## ThRu2 (Fd-3m)
PET-OMat-S (machine-learned potential) results
bulk modulus: 163 GPa